Calculated properties

We ran r2SCAN with HSE06 band edges on the point defect Sn_As in monoclinic As2 Co1 (P2₁/c) (site 4e, (x, y, z) = (0.35, 0.63, 0.13), μ limit with the lowest defect E_form) and found that its defect formation energy ΔHD,q (q = 0, EF = EV) is 0.82 eV and its defect formation energy ΔHD,q (q = -1, EF = EV) is 0.83 eV. We ran r2SCAN with HSE06 band edges on Be on Zn's site in ZnBe3Se4 (P-43m) (in the growth that favours it most) (remark: Its formation energy is below zero at every Fermi level, so either the crystal takes up this defect in bulk, or a competing phase that would limit it isn't listed) and found that its defect formation energy ΔHD,q (q = 0, EF = EV) is -0.17 eV. When the point defect As_Si in orthorhombic Ba1 O5 Si2 (Pnma) (defect formation energy minimized over growth conditions) is calculated with r2SCAN with HSE06 band edges, the defect formation energy ΔHD,q (q = +1, EF = EV) is -1.66 eV, the defect formation energy ΔHD,q (q = 0, EF = EV) is 2.18 eV and the defect formation energy ΔHD,q (q = -1, EF = EV) is 5.72 eV. When the point defect Hf_Y in monoclinic F1 O1 Y1 (P2₁/c) (defect formation energy minimized over growth conditions) is calculated with r2SCAN with HSE06 band edges, the defect formation energy ΔHD,q (q = +1, EF = EV) is -4.23 eV, the defect formation energy ΔHD,q (q = 0, EF = EV) is 1.48 eV and the defect formation energy ΔHD,q (q = -1, EF = EV) is 7.44 eV. We ran r2SCAN+rVV10 with HSE06 band edges on the point defect C_P in monoclinic Bi1 P1 Sr2 Zn1 (P2₁/m) (defect formation energy minimized over growth conditions) and found that its defect formation energy ΔHD,q (q = 0, EF = EV) is 2.81 eV and its defect formation energy ΔHD,q (q = -1, EF = EV) is 2.97 eV. When As on S's site in GaS (R-3m) (in the growth that favours it most) is calculated with r2SCAN+rVV10 with HSE06 band edges, the defect formation energy ΔHD,q (q = 0, EF = EV) is 1.55 eV and the defect formation energy ΔHD,q (q = -1, EF = EV) is 1.93 eV. When Cl on O's site in Mg3ZnO4 (Cmmm) (site 4h at 0.25 0 0.5, in the growth that favours it most) is calculated with r2SCAN with HSE06 band edges, the defect formation energy ΔHD,q (q = +1, EF = EV) is -0.24 eV and the defect formation energy ΔHD,q (q = 0, EF = EV) is 5.02 eV. We ran r2SCAN with HSE06 band edges on the point defect Li_Ca in monoclinic Ca1 Hf4 O12 Sr3 (Pm) (defect formation energy minimized over growth conditions) and found that its defect formation energy ΔHD,q (q = +1, EF = EV) is 1.57 eV, its defect formation energy ΔHD,q (q = 0, EF = EV) is 2.13 eV and its defect formation energy ΔHD,q (q = -1, EF = EV) is 3.08 eV.